Compound & Symmetry & System & Theory & Remark & Result \\
\hline
MoLiRbO4 & P6_3, hexagonal & - & r²SCAN & - & formation energy from the elements -2.31 eV atom⁻¹ \\
Nb7Ta & I4/mmm, tetragonal & neutral N interstitial defect (N_i), periodic cell with 32 atoms & r²SCAN & - & maximum atomic displacement in the host lattice 0.357 Å \\
RuO2 & Pa-3, cubic & Cu-on-Ru substitution (Cu_Ru), 1/8 substitution & DFT-LDA & doubtful: it includes the strain energy of another functional's geometry & ΔE_sub 2.12 eV \\
AuTaHf2 & P4/mmm, tetragonal & (110) surface, 7.1 Å thin film & HSE & - & theoretical band gap E_g 0.00 eV \\